Computed values

elementary step Ru(PF₂)(PF₃)* + * → Ru(PF₂)* + PF₃* on Ru(0001) by rev-vdW-DF2 (remark: this method puts whole depositions too far uphill) => surface reaction energy ΔE, each adsorbate in its own cell 0.02 eV
elementary step CHNC* + * → CH* + CN* on Mo(111) by rev-vdW-DF2 (remark: not checked against measurements) => surface reaction energy ΔE, each adsorbate in its own cell -0.98 eV